First-principles data

scalar-relativistic r²SCAN run on isolated system of one neutral lead atom and one neutral bismuth atom, zero of energy at infinitely separated atoms, lowest electronic state obtained (remark: not checked against measurements; lacks spin-orbit coupling, which matters here) finished: interaction energy at a separation of 1.2 Å = 188.1 eV, interaction energy at a separation of 1.3 Å = 122.3 eV, interaction energy at a separation of 1.4 Å = 80.01 eV, interaction energy at a separation of 1.5 Å = 52.46 eV, interaction energy at a separation of 1.6 Å = 34.27 eV, interaction energy at a separation of 1.8 Å = 13.98 eV
CCSD(T)//PBE0-D3(BJ) run on gas-phase reaction Ir(MeCp)(C2H4)2 + NH3 → Ir(NH2)(C2H4)2 + MeCpH (remark: not checked against measurements) finished: enthalpy of reaction at 298 K = 225.1 kJ/mol
PBEsol run on S migration along the Σ9 (221)[1-10] symmetrical tilt grain boundary in fcc Cu (remark: the same calculation in r2SCAN missed its lab check) finished: activation enthalpy of diffusion in the [1-10] direction, including any defect formation enthalpy = 0.70 eV, activation enthalpy of diffusion in the [11-4] direction, including any defect formation enthalpy = 1.11 eV, minimum activation energy over directions, referenced to bulk diffusion = -0.92 eV, minimum Q_gb plus segregation energy, relative to lattice diffusion = -1.61 eV
HSE06-D3//r²SCAN+rVV10 run on adsorbed HI on β-Si3N4(0001) with surface densities of 6.0 nm⁻² NH2 and 6.0 nm⁻² NH, coverage 0.67 per nm², reacted: split into I (unbound) and H (on N), 1 I-H bond opened (remark: not checked against measurements; other products may be lower) finished: reaction energy for chemisorption from the gas, with reaction at the surface (negative = exothermic) = -1.44 eV
scalar-relativistic MP2 run on an isolated pair of neutral Zn and Y atoms, lowest electronic state found, relative to the separate atoms (remark: not checked against measurements; less sure, as one determinant describes the pair poorly) finished: interaction energy at a separation of 1.8 Å = 6.247 eV, interaction energy at a separation of 2.4 Å = 0.909 eV
r²SCAN run on an O vacancy with added 2 F near the interface of amorphous Al2O3 on bixbyite In2O3(001), 5.2 Å into the amorphous Al2O3 from interface 1 (remark: one site in one model; a nearby site is lower; a lower state of another sort isn't counted; a lower structure may be missing; not checked against measurements) finished: binding energy (positive if bound) relative to 2 separate atoms of interstitial F 5.2 Å into the amorphous Al2O3 (Fermi level at the VBM of bixbyite In2O3) = 3.61 eV, binding energy (positive if bound) relative to 2 separate atoms of interstitial F 5.2 Å into the amorphous Al2O3 (Fermi level at mid-gap of bixbyite In2O3) = 3.61 eV, binding energy (positive if bound) relative to 2 separate atoms of interstitial F 5.2 Å into the amorphous Al2O3 (Fermi level at the CBM of bixbyite In2O3) = 3.61 eV
rev-vdW-DF2 run on Ru(cyclo[CCHCHCHCHCH])(chd) adsorbed on Ru(0001), chd: 1,3-cyclohexadiene finished: minimum Ru-Ru bond length between adsorbate and surface = 2.50 angstrom, shortest adsorbate-to-substrate C–Ru bond distance = 2.15 angstrom, longest Ru–C bond in the adsorbed species = 2.22 angstrom, longest intra-adsorbate C-C bond length = 1.54 angstrom
LDA on r²SCAN geometries run on GaP (gallium monophosphide) in No. 216, 3-layer microtwin on (111), upper and lower faces combined (remark: not checked against measurements) finished: fault energy per unit area = 34.4 mJ/m²